Simulation summary

compound & space group & system & theory & remark & result \\
\hline
Al$_{5}$GaN$_{3}$P$_{3}$ & P3m1 & point defect Ge$_{P}$ (next to 4 Al), 1 in every 12 substituted & LDA & doubtful: it includes the strain energy of another functional's geometry & substitution energy E$_{sub}$ 1.90 eV \\
CaHf$_{2}$O$_{6}$Sr & Imm2 & neutral point defect H$_{i}$, 30 atoms per supercell, pure elements as reference & r²SCAN & - & defect formation enthalpy ΔH$_{f}$ 3.22 eV \\
Rh$_{2}$YZn$_{4}$(100) slab & P4$_{2}$/mnm & 3.7 Å thin film & PBEsol & doubtful & E$_{vac}$ − E$_{F}$ 4.12 eV \\
Hf3Co2Ni2Si5 & Pmm2 & neutral Si-on-Co antisite (next to 2 Hf and 6 Si), 24-atom cell & r2SCAN+rVV10 & - & DOS within ~0.4 eV of E$_{F}$ 0.213 states/eV per atom \\
NbW3MoC5 & P3m1 & neutral C vacancy (site 3 of 5), 40-atom cell, from the pure elements & PBEsol & - & defect formation enthalpy ΔH$_{f}$ 2.63 eV \\
Fe2Co3Pd3 & P3m1 & - & PBEsol & - & DOS within ~0.2 eV of E$_{F}$ 1.000 states/eV per atom; near-E$_{F}$ spin polarization -63.20 %; maximum local spin moment 2.792 μB \\
CaFeGaO$_{4}$ & Cmcm & - & r²SCAN & - & cell length a 6.095 angstrom; unit-cell edge length b 9.262 angstrom; c-axis lattice parameter 6.406 angstrom \\
silver aluminate(110) slab & I-42d & 7.0 Å thin film & HSE06 & - & calculated E$_{g}$ (direct) 2.965 eV \\
CaPtIn5 & P4/mmm & Fe substituting for Pt, 1 in 4 & PBEsol & - & substitution energy E$_{sub}$ 1.90 eV \\
titanium disilicide & P3$_{2}$12 & point defect Bi$_{Si}$, 1 in every 18 substituted & r2SCAN+SOC & doubtful: it includes the strain energy of another functional's geometry & substitution energy E$_{sub}$ 2.24 eV \\
Al$_{2}$MoTi & Imm2 & - & HSE06 & doubtful: it includes the strain energy of another functional's geometry & E$_{f}$ -0.30 eV per atom \\
AuCu$_{5}$Ga$_{6}$Mn$_{6}$ & C2/m & closely spaced dopants & HSEsol & doubtful: it includes the strain energy of another functional's geometry & pair association energy (negative favors association) -0.054 eV \\
CHf$_{3}$N$_{2}$Nb(010) slab & Imm2 & 11.3 Å thin film & r2SCAN+SOC & - & E$_{vac}$ − E$_{F}$ 3.13 eV \\
ZnMn₂C & R-3m & (11-20) slab, 7.0 Å slab & r²SCAN & doubtful & E$_{vac}$ − E$_{F}$ 4.08 eV \\
Ni$_{4}$Zn(10-11) slab & R-3m & 4.3 Å thin film & HISS & - & calculated bandgap energy 0.00 eV \\
AgCaLaSe$_{3}$(010) slab & P2$_{1}$/m & 8.3 Å thin film & r²SCAN & - & surface energy 0.55 J m-2 \\
HfN$_{5}$Sc$_{4}$ & Immm & - & PBEsol & - & mean atomic volume 11.2 Å^3/atom \\
CsLaSTe(11-20) slab & R3m & 6.7 Å thin film & optB88-vdW & doubtful: it includes the strain energy of another functional's geometry & surface energy 0.61 J m-2 \\
AgAlZr(11-20) slab & P6$_{3}$/mmc & 4.5 Å thin film & rev-vdW-DF2 & - & E$_{vac}$ − E$_{F}$ 4.51 eV \\
C$_{4}$CoNb$_{3}$ & Pm-3m & - & PET-OMat-S (machine-learned potential) & - & elastic-constant Debye temperature T$_{D}$ 707.3 K \\
HfTiNbSn & - & (110) film, about 12 Å thick, with Al for the outermost Sn & HSE12+SOC & - & calculated bandgap energy 0.00 eV \\
ruthenium(10-11) slab & - & 6.1 Å thin film & r2SCAN+D3(BJ)-ATM & - & DOS within ~0.2 eV of E$_{F}$ 1.388 states/eV per atom \\
AuO$_{2}$Y(10-10) slab & P6$_{3}$/mmc & 9.2 Å thin film & LDA & doubtful: it includes the strain energy of another functional's geometry & surface energy 0.98 J m-2 \\
O$_{2}$Sc$_{5}$ & P-1 & point defect Mo$_{Sc}$ (site 3 of 3), 1 in every 20 substituted & MS-B86bl & - & DOS within ~0.4 eV of E$_{F}$ 0.882 states/eV per atom \\